Computed values

tetragonal Y2Pd4CuSb3 (space group #115) by DFT-r2SCAN -> R at λ = 450 nm 42 %, R at λ = 550 nm 44 %, R at λ = 633 nm 45 %, R at λ = 650 nm 47 %
monoclinic Nb2PdSe6 (space group #12) by r2SCAN+rVV10 -> C44 20.7 GPa, C55 15.0 GPa, C66 10.3 GPa, C15 4.1 GPa, C25 2.0 GPa, C35 12.5 GPa
tetragonal Ir2ZnGa2 (space group #127) by DFT-r2SCAN -> occupation n_5d per Ir atom 8.2, barycentre of the filled part of the Ir 5d band referenced to the Fermi energy -2.98 eV, occupation n_3d per Zn atom 10, barycentre of the filled part of the Zn 3d band referenced to the Fermi energy -7.53 eV, occupation n_4s per Ga atom 1.1, barycentre of the filled part of the Ga 4s band referenced to the Fermi energy -7.71 eV
monoclinic Ba2AlBiAs (space group #11) by r2SCAN+rVV10 -> mean Ba Bader volume 31.4 Å³, mean Al Bader volume 19.2 Å³, mean Bi Bader volume 56.6 Å³, mean As Bader volume 42.5 Å³
monoclinic BeAlF5 (space group #15) by DFT-r2SCAN -> magnitude of the Al quadrupole coupling constant 1.37 MHz, highest NQR transition frequency for Al 0.397 MHz
triclinic Ni3Mn2Nb(PO4)6 (space group #1) by r2SCAN+U -> E_form -2.17 eV atom⁻¹
orthorhombic RbAuS (space group #63) by r2SCAN+rVV10 -> occupation n_4p per Rb atom 6.0, centre of gravity of the occupied Rb 4p states with respect to the top of the valence band -11.03 eV, occupation n_5d per Au atom 9.6, centre of gravity of the occupied Au 5d states with respect to the top of the valence band -3.47 eV, occupation n_3p per S atom 5.0, centre of gravity of the occupied S 3p states with respect to the top of the valence band -2.64 eV
orthorhombic Ba5Sn2Te2 (space group #64) by r2SCAN+rVV10 -> energy above the ground-state hull 0.0 meV atom⁻¹, E_coh 3.98 eV atom⁻¹, volumetric mass density 5.31 g/cm^3, DFT+SOC formation energy -1.419 eV atom⁻¹
hexagonal Ba7H12Cl2 (space group #174) by r2SCAN shifted to the HSE06 gap -> long-wavelength refractive index 1.89, optical dielectric constant 3.59, n(589 nm) 1.95, long-wavelength birefringence 0.023, Δn at 589 nm 0.030, Abbe number (νd) 22
monoclinic C13H6O4S5 (space group #8) by r2SCAN+rVV10 -> first-order pressure coefficient of the electronic gap -117 meV/GPa, calculated band-gap deformation potential dE_g/d ln V 1.39 eV, calculated dE_g^dir/d ln V 1.58 eV, bulk modulus B 11.9 GPa
monoclinic Na2AuF8 (space group #12) by DFT-r2SCAN -> electron effective mass along a direction 26° from [101] 1.4 m₀, me*[010] 3.5 m₀
monoclinic K3Mn2O8 (space group #12) by r2SCAN+U -> E_form -1.55 eV atom⁻¹
rhombohedral Ba3Pd7Cu2 (space group #166) by DFT-r2SCAN -> ε2 at 3 eV excluding the intraband (Drude) term 12, ε2 at 5 eV excluding the intraband (Drude) term 6.5
tetragonal SmPd2Ge2 (space group #139) by DFT-r2SCAN -> shear modulus 43.7 GPa, Young's modulus E 117 GPa, negative ratio of transverse to axial strain 0.34, volumetric mass density 9.10 g/cm^3, bulk modulus B 121 GPa, universal elastic anisotropy index 0.36
hexagonal TaCo (space group #194) by DFT-r2SCAN -> ⟨q_Bader⟩(Ta) 0.80 e, ⟨q_Bader⟩(Co) -0.80 e
Fe3Rh (space group P4/mmm) by DFT-r2SCAN -> g(EF) 0.32 per eV per atom
rhombohedral La2NSe (space group #166) by DFT-r2SCAN (remark: metallic, and in good metals electrons carry most of the heat) -> bulk modulus divided by modulus of rigidity 2.04, longitudinal sound velocity 4.86 km/s, sound velocity vT (shear mode) 2.65 km/s, vm 2.95 km/s, Debye temperature 309 K, κ_min 0.70 W/mK
hexagonal CaC6 (space group #194) by DFT-r2SCAN -> R at λ = 450 nm 59 %, R at λ = 550 nm 70 %, R at λ = 633 nm 67 %, R at λ = 650 nm 67 %
La2Te2S (space group Cmc21) by r2SCAN+rVV10 -> shear modulus 21.1 GPa, Young's modulus E 55.7 GPa, negative ratio of transverse to axial strain 0.32, volumetric mass density 5.66 g/cm^3, bulk modulus B 50.6 GPa, universal elastic anisotropy index 0.42
monoclinic PdV2O6 (space group #12) by DFT-r2SCAN -> ⟨q_Bader⟩(Pd) 1.22 e, ⟨q_Bader⟩(V) 2.30 e, ⟨q_Bader⟩(O) -0.97 e
orthorhombic Mg2In (space group #62) by DFT-r2SCAN -> unscreened Drude plasma energy 6.62 eV, lowest of the three principal unscreened plasma energies 6.39 eV, lowest plasmon energy 11.41 eV, plasmonic quality factor −ε1/ε2 at 633 nm 1.9, solar energy absorption of an opaque layer 15 %, visible transmittance T_vis at a film thickness of 10 nm 17 %
orthorhombic La3Co2Ge7 (space group #65) by DFT-r2SCAN -> E_form -0.60 eV atom⁻¹
tetragonal Zr3Pd2Zn (space group #123) by DFT-r2SCAN -> plasma frequency 4.17 eV, RMS Fermi velocity 3.70 ×10⁵ m/s, electrical resistivity times electron MFP 11.7 ×10⁻¹⁶ Ω m², smallest principal plasma frequency 3.64 eV, max. plasma freq. 4.42 eV, ρλ product along the best axis 10.8 ×10⁻¹⁶ Ω m²
Ba2Ag2CuZnF14 (space group C2/c) by DFT-r2SCAN -> volume per atom 13.6 Å3/atom